1. SrInVF6 (P312), on the lattice of CaInVF6: PBEsol+DMFT largest long-lived d-shell local moment in the paramagnetic state 1.966 μ_B, largest instantaneous d-shell magnetic moment 2.085 μ_B
2. A15 Ti3Ir: PBEsol+DMFT largest long-lived d-shell local moment in the paramagnetic state 0.203 μ_B, largest instantaneous d-shell magnetic moment 1.632 μ_B, effective mass enhancement 1.194
3. Co3Mo3Pt2 (Pmm2): PBEsol+DMFT largest long-lived d-shell local moment in the paramagnetic state 0.395 μ_B, largest instantaneous d-shell magnetic moment 1.770 μ_B, effective mass enhancement 1.522
4. La3Fe2Ge4 (C2/m), +1.2% shear strain between [100] and [010]: PBEsol+DMFT largest long-lived d-shell local moment in the paramagnetic state 0.710 μ_B, largest instantaneous d-shell magnetic moment 1.913 μ_B, effective mass enhancement 1.502
5. CrSb2Se6 (R3): PBEsol+DMFT largest long-lived d-shell local moment in the paramagnetic state 3.006 μ_B, largest instantaneous d-shell magnetic moment 3.289 μ_B
6. Pd5Cu2Sb (I4/mmm): PBEsol+DMFT largest long-lived d-shell local moment in the paramagnetic state 0.020 μ_B, largest instantaneous d-shell magnetic moment 0.664 μ_B, effective mass enhancement 1.028
7. GdCo2Ge2 (I4/mmm): PBEsol+DMFT largest long-lived d-shell local moment in the paramagnetic state 0.201 μ_B, largest instantaneous d-shell magnetic moment 1.413 μ_B, effective mass enhancement 1.322
8. CsNbS3 (Amm2): PBEsol+DMFT largest long-lived d-shell local moment in the paramagnetic state 0.055 μ_B, largest instantaneous d-shell magnetic moment 1.653 μ_B
9. CoPt2Pd2 (I4/mmm): PBEsol+DMFT largest long-lived d-shell local moment in the paramagnetic state 1.505 μ_B, largest instantaneous d-shell magnetic moment 1.903 μ_B, effective mass enhancement 2.248
10. VAl2Fe (Cccm): PBEsol+DMFT largest long-lived d-shell local moment in the paramagnetic state 1.115 μ_B, largest instantaneous d-shell magnetic moment 2.059 μ_B, effective mass enhancement 2.103
11. CoPt3Fe4 (C2/m): PBEsol+DMFT largest long-lived d-shell local moment in the paramagnetic state 2.578 μ_B, largest instantaneous d-shell magnetic moment 2.799 μ_B
12. Mn4GaAl (Cmmm): PBEsol+DMFT largest long-lived d-shell local moment in the paramagnetic state 0.445 μ_B, largest instantaneous d-shell magnetic moment 2.040 μ_B, effective mass enhancement 1.548
13. RuIn3 (P42/mnm), +1% biaxial strain in the (110) plane: PBEsol+DMFT largest long-lived d-shell local moment in the paramagnetic state 0.040 μ_B, largest instantaneous d-shell magnetic moment 1.451 μ_B
14. TaNb6WC4 (P3m1), +1% biaxial strain in the (0001) plane: PBEsol+DMFT largest long-lived d-shell local moment in the paramagnetic state 0.082 μ_B, largest instantaneous d-shell magnetic moment 1.687 μ_B, effective mass enhancement 1.066
15. ZrNiCuSi2 (I-4m2): PBEsol+DMFT largest long-lived d-shell local moment in the paramagnetic state 0.029 μ_B, largest instantaneous d-shell magnetic moment 0.950 μ_B, effective mass enhancement 1.057
16. VFePdNi (P2/m), on the lattice of MnFePdNi: PBEsol+DMFT largest long-lived d-shell local moment in the paramagnetic state 2.139 μ_B, largest instantaneous d-shell magnetic moment 2.529 μ_B
17. Sr2PtNiO6 (R-3), -1.5% biaxial strain in the (11-20) plane: PBEsol+DMFT largest long-lived d-shell local moment in the paramagnetic state 0.217 μ_B, largest instantaneous d-shell magnetic moment 1.273 μ_B
18. TiZrVTe6 (Cm), +1.6% biaxial strain in the (001) plane, other dimensions held: PBEsol+DMFT largest long-lived d-shell local moment in the paramagnetic state 1.856 μ_B, largest instantaneous d-shell magnetic moment 2.442 μ_B, effective mass enhancement 2.556
19. YFeIn (C2/m), at 8 GPa: PBEsol+DMFT largest long-lived d-shell local moment in the paramagnetic state 0.571 μ_B, largest instantaneous d-shell magnetic moment 1.831 μ_B, effective mass enhancement 1.684
20. Co2Ag3Cu3 (Amm2): PBEsol+DMFT largest long-lived d-shell local moment in the paramagnetic state 1.285 μ_B, largest instantaneous d-shell magnetic moment 1.706 μ_B, effective mass enhancement 3.617
21. Mo2STe3 (P3m1), +1% biaxial strain in the (0001) plane: PBEsol+DMFT largest long-lived d-shell local moment in the paramagnetic state 0.093 μ_B, largest instantaneous d-shell magnetic moment 1.793 μ_B, effective mass enhancement 1.133
22. WMoPt2 (Cmmm): PBEsol+DMFT largest long-lived d-shell local moment in the paramagnetic state 0.139 μ_B, largest instantaneous d-shell magnetic moment 1.753 μ_B, effective mass enhancement 1.056
23. HfCo2Sn (P42/mmc): PBEsol+DMFT largest long-lived d-shell local moment in the paramagnetic state 0.364 μ_B, largest instantaneous d-shell magnetic moment 1.421 μ_B, effective mass enhancement 1.558
24. ZrNbC2 (P-6m2), at 5 GPa: PBEsol+DMFT largest long-lived d-shell local moment in the paramagnetic state 0.060 μ_B, largest instantaneous d-shell magnetic moment 1.654 μ_B, effective mass enhancement 1.031
25. Zr2PdSi2 (C2/m): PBEsol+DMFT largest long-lived d-shell local moment in the paramagnetic state 0.014 μ_B, largest instantaneous d-shell magnetic moment 0.780 μ_B, effective mass enhancement 1.004
26. HfFeBC (P4/nmm): PBEsol+DMFT (remark: not the ground state) largest long-lived d-shell local moment in the paramagnetic state 0.784 μ_B, largest instantaneous d-shell magnetic moment 1.869 μ_B, effective mass enhancement 2.025
27. quaternary Heusler MnFeCoGa (F-43m): PBEsol+DMFT largest long-lived d-shell local moment in the paramagnetic state 3.075 μ_B, largest instantaneous d-shell magnetic moment 3.344 μ_B
28. MnAl12 (Im-3): PBEsol+DMFT largest long-lived d-shell local moment in the paramagnetic state 0.210 μ_B, largest instantaneous d-shell magnetic moment 1.947 μ_B, effective mass enhancement 1.087
29. C5H10N2NiO8 (P-1): PBEsol+DMFT largest long-lived d-shell local moment in the paramagnetic state 1.863 μ_B, largest instantaneous d-shell magnetic moment 1.901 μ_B
30. Ca2NiLi3Ga4 (P-4m2): PBEsol+DMFT largest long-lived d-shell local moment in the paramagnetic state 0.068 μ_B, largest instantaneous d-shell magnetic moment 0.983 μ_B, effective mass enhancement 1.060
31. TaCo2Ga (P4/mmm): PBEsol+DMFT largest long-lived d-shell local moment in the paramagnetic state 0.399 μ_B, largest instantaneous d-shell magnetic moment 1.466 μ_B, effective mass enhancement 1.610
32. NbMoRuCo (F-43m): PBEsol+DMFT largest long-lived d-shell local moment in the paramagnetic state 0.710 μ_B, largest instantaneous d-shell magnetic moment 1.772 μ_B, effective mass enhancement 1.628